Ta$_{6}$W (space group C2/m) (ε$_{biax}$ = +3% in the (010) plane) was studied in r2SCAN meta-GGA, where its longest W bond length in the first coordination shell equals 2.814 Å and its strain perpendicular to the (010) plane equals -3.333 %.